Computed values

At the r²SCAN level, a Ga atom (bonded to 4 O; 3.48 Å from the defect) at an O vacancy (charge +2; the missing O was bonded to 1 In, 1 Ga and 1 Zn; nearest metals In at 2.2 Å, Zn at 2.7 Å, Ga at 2.8 Å, Zn at 3.0 Å and Zn at 3.2 Å) in low-density amorphous structure of InGaZnO$_4$ at 5.24 grams per cubic centimetre (remark: such values missed their lab check; a learned potential made the glass) shows a C_Q (e²qQ/h) of ⁷¹Ga of 16.9 MHz and an EFG asymmetry parameter η of 0.27.